Simulation summary

AlHf (space group #63), V(Al) | r2SCAN + transition-state theory with r2SCAN vibrations (remark: this method missed its lab check on diffusion in compounds; a lower path may exist) | log10 of the defect diffusion coefficient along the b axis in cm²/s at 300 °C: -46.7
hydroxylated (-111) surface of monoclinic ZrO2, with 4.5 bridging OH groups per nm², full inhibitor layer of 3-hexyne (bound by hexyne + H* → C6H11*), lateral cell area 1.33 nm², 3.0 molecules per square nanometre | r2SCAN+rVV10 (remark: sensitive to the site; this layer may not form) | maximum pinhole diameter after loss of the most weakly bound molecule: 4.0 angstrom | covered area fraction (van der Waals spheres): 0.93 | largest opening diameter: 1.7 angstrom | average adsorbate height above the surface (to the top atom of each molecule): 4.1 angstrom
tetragonal rutile O2Sn, O(i), global-minimum configuration found for each charge state | HSE06 hybrid DFT (remark: the supercell may bias an open shell's anisotropy; not checked against measurements) | thermodynamic transition level ε(+1/0) relative to the valence band maximum at a hydrostatic volumetric strain of -1.5%: 0.861 eV | thermodynamic transition level ε(+1/0) relative to the valence band maximum at a hydrostatic volumetric strain of +1.5%: 0.968 eV | ε(+1/0) − E_VBM at -2% biaxial (001) strain: 0.780 eV | ε(+1/0) − E_VBM at +2% biaxial (001) strain: 1.071 eV | CTL (+1/0) from the valence band edge at -1% strain, [100] uniaxial loading, most favourable orientation: 0.905 eV | CTL (+1/0) from the valence band edge at +1% strain, [100] uniaxial loading, most favourable orientation: 0.936 eV
wurtzite GaN (space group P63mc), O on N's site next to a vacancy of Ga, charge -1, spin 1/2, about C1 symmetry, nucleus: N with 3 Ga at 1.92 to 1.93 Å, with the most spin | r2SCAN on HSE06 geometries | ¹⁴N quadrupole coupling constant e²qQ/h: 3.54 MHz | spin-up minus spin-down electron count in the atom's Voronoi cell: 0.777 electrons
aniline adsorbed on amorphous Si3N4 with 4.3 NH2 and 4.3 NH per nm², associative (non-dissociative) adsorption at 0.86 nm⁻² | RPA+rSE@PBEsol//r2SCAN+rVV10 (remark: not checked against measurements; one small patch, and a learned potential made the glass; the surface is metastable, as it has a lower form) | adsorption energy, defined as E(adsorbate/surface) − E(surface) − E(free adsorbate): -0.84 eV
3C-SiC:Bi (F-43m, [Bi] = 1.5×10²¹ cm⁻³, 3.12% of Si sites), neutral dopants arranged periodically, fixed undoped r2SCAN cell, without spin-orbit interaction | LAK on r2SCAN geometries (remark: the same calculation in HSE06 missed its lab check) | calculated energy gap change due to doping, between the band edges of host character: -0.029 eV
Hf0.5Zr0.5O2 (polar orthorhombic Pca2₁) doped with Y on 6.25% of the cation sublattice and charge-balanced by vacancies on 1.56% of O sites, (111)-oriented film, ε = +3% (biaxial), one Hf15Zr15Y2O63 special quasirandom structure, monodomain, x1 along the long cell axis, x3 along P referenced to fluorite | r2SCAN meta-GGA (remark: not checked against measurements; the polar phase is strongly distorted) | elastic tensor component C44: 69 GPa | elastic tensor component C55: 3 GPa | elastic tensor component C66: 64 GPa
W solute at the (10-12)[1-210] STGB in hcp Ru, substitutional (Ru replaced), solute loading 5.84 atoms per nm² | PBEsol + Landauer transport (remark: the same calculation in r2SCAN missed its lab check on pure metals' clean boundaries; may not be converged) | solute contribution to the specific grain boundary resistance: 0.004 fΩ m² | Sharvin-corrected specific resistance: 0.548 fΩ m² | mean electron reflectance: 48.7 % | conductance per area from the Landauer formula: 0.8888 ×10¹⁵ S/m²
3R-MoS2 (space group #160), Ta(Mo), chemical potentials referenced to the elemental phases | HSE06 hybrid DFT (remark: a hybrid suits this metal reservoir poorly; not checked against measurements) | defect formation enthalpy with the Fermi energy at midgap: -1.34 eV | favored charge state for the Fermi level at the gap center: -1 e | formation energy in the -1 charge state with the Fermi level at the valence band maximum: -0.68 eV
SiHCl3(ads) on Co(0001) | rev-vdW-DF2 (remark: some starts fell apart, so it may be short-lived) | ΔZPE of adsorption: 0.01 eV | net adsorbate charge (Bader partitioning of the electron density): -0.04 e | ΔΦ upon adsorption (1 adsorbate per 0.85 nm²): -0.76 eV | highest harmonic vibrational frequency of the adsorbate: 2230 cm^-1
gas-phase reaction e + ZnF(OH) → Zn(OH) + F⁺ + 2e | r2SCAN-D4//ωB97X-D3(BJ) (remark: not checked against measurements) | thermochemical threshold at 0 K: 22.73 eV
ZnInGaO4 (space group R3m), Ag on In's site | DD-RSH-CAM (remark: less sure for a partly filled d or f shell; a charge may not be stable; the host's gap may be too wide) | (2+/1+) defect level above the top of the valence band: 1.40 eV | (2+/1+) defect level below the bottom of the conduction band: 3.06 eV | (1+/0) defect level above the top of the valence band: 1.60 eV | (1+/0) defect level below the bottom of the conduction band: 2.87 eV
otherwise H-covered Ge(110), band of the antisymmetric deformation of CH3 bonded to Si (2 modes per cell) at the reacting site after the step SiH3CH3(g) → SiH2CH3* + H* (at two bonded surface atoms (bare Ge and bare Ge)), 1.4 nm² cell | rev-vdW-DF2 (remark: the product may have lower forms) | mean harmonic wavenumber weighted by IR intensity: 1401 cm^-1
the gas-phase dissociative electron attachment e⁻ + Si2HCl5 → SiCl3SiHCl + Cl⁻, parent molecule: pentachlorodisilane | PBE0-D3(BJ)//ωB97X-D3(BJ) (remark: not checked against measurements) | thermochemical threshold at 0 K: 0.97 eV
normal Si-O bond near the interface of a-HfO2 on a-SiO2, 1.3 Å into the amorphous SiO2 from interface 1, total charge 0, reaction: Si-O + HF → Si-F + H-O | r2SCAN+rVV10 (remark: one path at one site in one model; an end point may not be fully relaxed; the path dips below its start; not checked against measurements) | formation energy of the initial state from the neutral site and gas-phase HF: -0.25 eV
all-amorphous Al2O3-on-InGaZnO4 stack, O atom (bonded to 1 Ga at 1.97 Å, 1 Zn at 2.09 Å and 2 In at 2.11 to 2.45 Å; 1.2 Å from the defect's centre; 6.8 Å into the amorphous InGaZnO4 from the interface) at an O vacancy (charge +2; 6.4 Å into the amorphous InGaZnO4 from the interface) in a stack | HSE06 ΔSCF (remark: atoms' shifts narrowly missed their lab check; one small model of the interface; includes a wider rearrangement of the stack; atoms move off their sites; the defect has rebonded away from its first site) | O 1s core-level shift relative to the same atom in the defect-free structure: 1.22 eV
bare (111)-oriented Cu2O surface, ordered monolayer of the carboxylic acid C13H23F3O2 (R-COOH → RCOO* + H*, R = 12,12,12-trifluorododecyl, H* on a surface anion) | optB88-vdW on rev-vdW-DF2 geometries (remark: this kind of calculation missed its lab check; a non-stoichiometric surface may be more stable; at one density or more, protons moved, so the layer isn't quite the equation's product; at one density or more, includes a rearrangement of the surface) | surface density that minimises the energy per molecule, of the two values 2.15 and 3.23: 3.23 molecules/nm²
reaction cyclo[CH2CH2CH2CHCHCH]* → chd* + H* on Si-terminated C49-TiSi2(021) (axes a < c < b), chd: 1,3-cyclohexadiene | harmonic transition-state theory on optB88-vdW//rev-vdW-DF2 (remark: the same calculation in rev-vdW-DF2 missed its lab check on barriers) | log₁₀(k_−1/s⁻¹), reverse step, per site with θ = 1 for each reacting adsorbate, T = 300 °C: 5.3
the reactant complex of the gas-phase protolysis TaI5 + HCOOH → Ta(HCOO)I4 + HI, singlet | PW6B95-D3(BJ)//ωB97X-D3(BJ) (remark: not checked against measurements) | ΔH(298 K) relative to separated reactants: -71.1 kJ mol⁻¹
TiN(100) (clean surface), C atom (in C2H6N; bonded to 3 H and N; one of 2 alike) of the adsorbed product of the step SiMe3(NMe2) → SiMe3* + NMe2*, at a coverage of 0.86/nm² | RPBE ΔSCF on r2SCAN+rVV10 geometries (remark: its lab check passed, but had no case like this; the product may have lower forms; the hole is probably overscreened in this small cell) | E_B(C 1s) (E_F = 0, calibrated to one experimental line): 286.16 eV
heavily doped InGaZnO4 (R3m) in which 1.4×10²¹ zirconium atoms per cm³ replace 11.1% of the zinc atoms, ordered uncharged dopants in a crystal with separate gallium and zinc layers, r2SCAN-optimized lattice of the undoped material, spin-orbit effects ignored | r2SCAN meta-GGA (remark: not checked against measurements) | electron Fermi energy referenced to the conduction band edge: 1.823 eV
zinc-blende GeSi, Bi(Ge), ordered cell, defect charge +1 | HSE06 hybrid DFT | Bi self-force constant (same in all directions): 12.2 eV/Å²
clean W(100) surface, one impact of a neutral 25 eV He atom, normal impact, in-plane distance from the aim point 0.53 Å for outermost-layer W and 1.73 Å for W at depth 1.5 Å, sample at 0 K, depths referenced to the topmost host atom, negative outward | r2SCAN molecular dynamics (remark: one trajectory, not a mean) | E_kin of the projectile at 0.4 fs: 24.97 eV | E_kin of the projectile at 2.2 fs: 24.91 eV | E_kin of the projectile at 4.1 fs: 24.76 eV | E_kin of the projectile at 6 fs: 23.63 eV | E_kin of the projectile at 8.5 fs: 5.86 eV | E_kin of the projectile at 11.1 fs: 20.90 eV
Ge4Se3S (space group P-1), interstitial C, an ordered alloy | r2SCAN+rVV10 (remark: the spin is unsure; a lower state may be missing) | number of unpaired electrons per defect of charge +2: 0.0 | number of unpaired electrons per defect of charge +1: 1 | number of unpaired electrons per defect of charge 0: 0.0 | number of unpaired electrons per defect of charge -1: 1 | number of unpaired electrons per defect of charge -2: 0.0 | C site-projected magnetic moment inside the PAW augmentation sphere, defect charge +1: 0.15 μ_B